crystal  space group  method  centre of gravity of the occupied Se 4p states with respect to the top of the valence band [eV]
KGdBeSe$_3$  #63  r2SCAN+rVV10  -1.81